Simulation summary

| Formula | Space group | Method | Result |
|---|---|---|---|
| Ba2Zn3 | R-3m | r2SCAN meta-GGA | volumetric mass density 4.680 g/cc; nearest-neighbor distance averaged over all atoms 3.168 Å; lattice constant a 4.710 Å; lattice parameter c 26.08 Å; mean radius of the first coordination shell around the zinc site 3.112 Å |
| trigonal CaInGeH | P3m1 | RPA@r2SCAN | ΔH_f -0.3 eV atom⁻¹ |